DFT results

When (Ba, Nb)-codoped t-HfO<sub>2</sub> (P42/nmc) with dopants on 3.12% and 6.25% of cation sites, respectively (0 GPa, Hf<sub>29</sub>Nb<sub>2</sub>BaO<sub>64</sub> quasirandom supercell, single configuration) is calculated with LDA (remark: the same calculation in r2SCAN+rVV10 missed its lab check; the tetragonal cell is distorted, and is tetragonal only on average), the energy difference from the polar Pca2_1 phase, E − E(Pca2_1) is 37.0 meV per formula unit.